Computed values

When trigonal RhTlRbCl₆ [P312, #149] is calculated with r2SCAN+rVV10, the nearest neighbours (Rh–Cl) is 2.34 Å, the nearest neighbours (Tl–Cl) is 2.87 Å and the nearest neighbours (Rb–Cl) is 3.22 Å.
We ran r2SCAN on rhombohedral DySm₃O₆ [R3̄, #148] and found that its nearest neighbours (Dy–O) is 2.24 Å and its nearest neighbours (Sm–O) is 2.28 Å.
When tetragonal AlBe₂LiTe₄ [I4̄2m, #121] is calculated with r2SCAN+rVV10, the nearest neighbours (Be–Te) is 2.48 Å, the nearest neighbours (Al–Te) is 2.62 Å and the nearest neighbours (Li–Te) is 2.64 Å.
When monoclinic Al₃Tb₂Si₂ [C2/m, #12] is calculated with r2SCAN, the nearest neighbours (Si–Si) is 2.38 Å, the nearest neighbours (Al–Si) is 2.61 Å and the nearest neighbours (Tb–Si) is 2.89 Å.